| Compound | Space group | Functional | Remark | E_mix (ref. HfZrNb2W2 and TaZrNb2W2, both Pmma) [meV per atom] |
|---|---|---|---|---|
| W4Nb4Zr2TaHf | Pmm2 | LAK | doubtful: it includes the strain energy of another functional's geometry | -3.020 |